* the gas-phase ligand exchange ReF6 + Zn(C2H5)2 → Re(C2H5)F5 + Zn(C2H5)F: r²SCAN-D4//ωB97X-D3(BJ) (remark: not checked against measurements; strong spin-orbit coupling is left out) 298 K reaction enthalpy -34.6 kJ/mol
* reaction MoOCl4 + CH3C(O)OH → MoO(CH3C(O)O)Cl3 + HCl in the gas phase: CCSD(T)//ωB97X-D3(BJ) (remark: the same calculation in ωB97M-V missed its lab check on transition metals' reaction enthalpies) 298 K reaction enthalpy -17.3 kJ/mol
* oxidative addition reaction Ru(dmbd)(CO)2 + PH3 → RuH(dmbd)(PH2)(CO)2 in the gas phase, dmbd: 2,3-dimethylbutadiene: PBE0-D3(BJ)//ωB97X-D3(BJ) (remark: the same calculation in ωB97M-V missed its lab check on transition metals' reaction enthalpies; a species has a lower, rearranged form) 298 K reaction enthalpy -60.3 kJ/mol
* gas-phase reaction TiBr3F + HF → TiBr2F2 + HBr: CCSD(T)//ωB97X-D3(BJ) (remark: the same calculation in ωB97M-V missed its lab check on transition metals' reaction enthalpies) 298 K reaction enthalpy -13.3 kJ/mol
* gas-phase reaction Si(CH3)4 + N2H4 → Si(CH3)3(NHNH2) + CH4: r²SCAN-D4//ωB97X-D3(BJ) 298 K reaction enthalpy -62.1 kJ/mol
* gas-phase reaction Ru(NH2)2Cl2 + NH3 → Ru(NH2)3Cl + HCl: CCSD(T)//ωB97X-D3(BJ) (remark: the same calculation in ωB97M-V missed its lab check on transition metals' reaction enthalpies) 298 K reaction enthalpy 45.7 kJ/mol
* the gas-phase ligand exchange WH3Cl2 + SiH4 → WH4Cl + SiH3Cl: CCSD(T)//ωB97X-D3(BJ) (remark: not checked against measurements; strong spin-orbit coupling is left out) 298 K reaction enthalpy 69.3 kJ/mol
* gas-phase reaction WF6 + PH3 → W(PH2)F5 + HF: PW6B95-D3(BJ)//ωB97X-D3(BJ) (remark: the same calculation in ωB97M-V missed its lab check on transition metals' reaction enthalpies) 298 K reaction enthalpy 132.4 kJ/mol
* gas-phase reaction RuF5 + HI → RuF4I + HF: PBE0-D3(BJ)//ωB97X-D3(BJ) (remark: the same calculation in ωB97M-V missed its lab check on transition metals' reaction enthalpies) 298 K reaction enthalpy -119.7 kJ/mol
* gas-phase ligand exchange Ta((CH3)3CN)(N(CH3)2)3 + SiH2Cl2 → Ta((CH3)3CN)(N(CH3)2)2Cl + SiH2ClN(CH3)2: PBE0-D3(BJ)//ωB97X-D3(BJ) (remark: not checked against measurements) 298 K reaction enthalpy -72.7 kJ/mol
* gas-phase reaction Ta(CH3O)2(OH)3 + H2O → Ta(CH3O)(OH)4 + CH3OH: ωB97M-V//ωB97X-D3(BJ) (remark: this method missed its lab check on transition metals' reaction enthalpies) 298 K reaction enthalpy 13.4 kJ/mol, free enthalpy of reaction Δ_rG at 100 °C and 1 bar 6.5 kJ/mol, free enthalpy of reaction Δ_rG at 200 °C and 1 bar 4.3 kJ/mol, free enthalpy of reaction Δ_rG at 300 °C and 1 bar 2.0 kJ/mol, free enthalpy of reaction Δ_rG at 400 °C and 1 bar -0.3 kJ/mol
* Nb(CH3O)5 + CH3 → Nb(CH3O)4(HCHO) + CH4 (abstraction, gas phase): r²SCAN-D4//ωB97X-D3(BJ) (remark: the same calculation in ωB97M-V missed its lab check on transition metals' reaction enthalpies) 298 K reaction enthalpy -56.3 kJ/mol
* gas-phase ligand-exchange reaction Rh(CH2CHCH2)3 + GeH4 → RhH(CH2CHCH2)2 + GeH3CH2CHCH2: r²SCAN-D4//ωB97X-D3(BJ) (remark: not checked against measurements) 298 K reaction enthalpy 40.8 kJ/mol
* gas-phase ligand-exchange reaction HfF4 + SnCl4 → HfClF3 + SnCl3F: CCSD(T)//ωB97X-D3(BJ) (remark: not checked against measurements) 298 K reaction enthalpy 52.5 kJ/mol
* gas-phase reaction Al(C2H5)(CH3O)2 + CH3OH → Al(CH3O)3 + C2H6: PBE0-D3(BJ)//ωB97X-D3(BJ) 298 K reaction enthalpy -129.7 kJ/mol
* gas-phase abstraction Rh(EtCp)(cod) + H → Rh(cyclo[C(CH2CH2)CHCHCHCH])(cod) + H2, cod: 1,5-cyclooctadiene: r²SCAN-D4//ωB97X-D3(BJ) (remark: the same calculation in ωB97M-V missed its lab check on transition metals' reaction enthalpies) 298 K reaction enthalpy -26.2 kJ/mol